First-principles data

We ran PET-OMAD-S (machine-learned potential) on simple cubic silicon (+1% biaxial strain in the (111) plane) and found that its total energy per atom referenced to zero strain is 0.801 meV per atom and its direction-averaged in-plane stress σip (positive for tension) is 0.876 GPa.

When Mg2Zn2SSe3 (P3m1) (+1% biaxial strain in the (0001) plane, other dimensions held) is calculated with PBEsol, the total energy per atom referenced to zero strain is 1.730 meV per atom and the direction-averaged in-plane stress σip (positive for tension) is 1.287 GPa.

We ran PET-OMAD-S+D3(BJ) (machine-learned potential) on rhombohedral ScInO3 (R3c, No. 161) (+1.5% biaxial strain in the (10-10) plane) and found that its total energy per atom referenced to zero strain is 3.977 meV per atom and its direction-averaged in-plane stress σip (positive for tension) is 3.516 GPa.

When tetragonal Si2CGe (P-4m2, No. 115) (+2% uniaxial strain along [110]) is calculated with GFN1-xTB (tight binding), the total energy per atom referenced to zero strain is 2.622 meV per atom and the σ (uniaxial, tension positive) is 2.691 GPa.

We ran PET-OMat-S+D3(BJ) (machine-learned potential) on monoclinic SnGeSb4Te8 (Cm, No. 8) (+2.4% biaxial strain in the (001) plane) and found that its total energy per atom referenced to zero strain is 9.355 meV per atom and its direction-averaged in-plane stress σip (positive for tension) is 1.825 GPa.

When 2H-tin disulfide (+1% biaxial strain in the (0001) plane, other dimensions held) is calculated with PBE+D3(BJ), the total energy per atom referenced to zero strain is 1.921 meV per atom and the direction-averaged in-plane stress σip (positive for tension) is 1.524 GPa.

We ran SevenNet-l3i5 (machine-learned potential) on monoclinic GaAl2B2N5 (Cm, No. 8) (-1% uniaxial strain along [001]) and found that its total energy per atom referenced to zero strain is 0.771 meV per atom and its σ (uniaxial, tension positive) is -2.771 GPa.

When monoclinic CuAlCl2Br2 (Cm, No. 8) (-1% uniaxial strain along [010]) is calculated with PET-OMat-S+D3(BJ) (machine-learned potential), the total energy per atom referenced to zero strain is 0.516 meV per atom and the σ (uniaxial, tension positive) is -0.728 GPa.

We ran PBEsol on orthorhombic W3MoO12 (Pmm2, No. 25) (+0.75% biaxial strain in the (100) plane) and found that its total energy per atom referenced to zero strain is 0.980 meV per atom and its direction-averaged in-plane stress σip (positive for tension) is 1.735 GPa.

When trigonal B2NP (P3m1, No. 156) (+1% uniaxial strain along [1-100], other dimensions held) is calculated with PBEsol, the total energy per atom referenced to zero strain is 1.190 meV per atom and the σ (uniaxial, tension positive) is 4.444 GPa.

When monoclinic Ge7Si (C2/m, No. 12) (+1% biaxial strain in the (001) plane) is calculated with PET-OMAD-S (machine-learned potential), the total energy per atom referenced to zero strain is 2.044 meV per atom and the direction-averaged in-plane stress σip (positive for tension) is 1.432 GPa.

We ran PET-OMat-S (machine-learned potential) on TiSiO4 (Cmmm) (-0.8% biaxial strain in the (010) plane) and found that its total energy per atom referenced to zero strain is 2.815 meV per atom and its direction-averaged in-plane stress σip (positive for tension) is -6.126 GPa.

When WVO4 (Cmmm) (+1.2% uniaxial strain along [100]) is calculated with MACE-MPA-0 (machine-learned potential) (remark: doubtful: it relaxed to a cell whose proportions differ from the given one's by over 8%), the total energy per atom referenced to zero strain is 1.786 meV per atom and the σ (uniaxial, tension positive) is 4.120 GPa.

We ran PET-OMAD-S (machine-learned potential) on hcp ruthenium (P63/mmc, No. 194) (+0.75% biaxial strain in the (10-10) plane) and found that its total energy per atom referenced to zero strain is 3.038 meV per atom and its direction-averaged in-plane stress σip (positive for tension) is 4.831 GPa.

We ran PBEsol on cubic YRh3C (Pm-3m, No. 221) (+3% uniaxial strain along [111]) and found that its total energy per atom referenced to zero strain is 8.716 meV per atom and its σ (uniaxial, tension positive) is 6.728 GPa.

We ran rVV10 on orthorhombic titanium(III) oxychloride (TiOCl) (Pmmn, No. 59) (+3% biaxial strain in the (001) plane) (remark: doubtful) and found that its total energy per atom referenced to zero strain is 14.31 meV per atom.

When CdZn2S3 (P3m1) (-0.8% biaxial strain in the (0001) plane) is calculated with PET-OMat-S (machine-learned potential), the total energy per atom referenced to zero strain is 0.990 meV per atom and the direction-averaged in-plane stress σip (positive for tension) is -0.928 GPa.

We ran LAK on cubic CuCd (Pm-3m, No. 221) (+1% biaxial strain in the (001) plane) (remark: doubtful) and found that its total energy per atom referenced to zero strain is 1.425 meV per atom.

When tetragonal HfTiN2 (P4/mmm, No. 123) (+2% biaxial strain in the (001) plane) is calculated with revPBE (remark: doubtful), the total energy per atom referenced to zero strain is 14.20 meV per atom.

We ran PBEsol on orthorhombic Nb4AsP3 (Pmm2, No. 25) (+1.5% uniaxial strain along [010]) and found that its total energy per atom referenced to zero strain is 2.544 meV per atom and its σ (uniaxial, tension positive) is 3.514 GPa.

We ran PET-OMat-S (machine-learned potential) on a sheet of TaWTe4 (-1% biaxial strain in its plane) and found that its total energy per atom referenced to zero strain is 1.855 meV per atom and its mean in-plane stress (σxx + σyy)/2 (negative in compression) is -0.824 N/m.

We ran PET-MAD-S 1.6+D3(BJ) (machine-learned potential) on monoclinic Ge3SiO8 (C2, No. 5) (+1.6% biaxial strain in the (010) plane, other dimensions held) and found that its total energy per atom referenced to zero strain is 1.105 meV per atom and its direction-averaged in-plane stress σip (positive for tension) is 0.779 GPa.

When 4H-zinc sulfide (P63mc, No. 186) (+1.6% biaxial strain in the (0001) plane) is calculated with PET-MAD-S 1.6 (machine-learned potential), the total energy per atom referenced to zero strain is 4.673 meV per atom and the direction-averaged in-plane stress σip (positive for tension) is 2.345 GPa.

We ran PBE on orthorhombic In2GaAs2Sb (Imm2, No. 44) (+1.5% biaxial strain in the (001) plane, other dimensions held) and found that its total energy per atom referenced to zero strain is 4.089 meV per atom and its direction-averaged in-plane stress σip (positive for tension) is 1.461 GPa.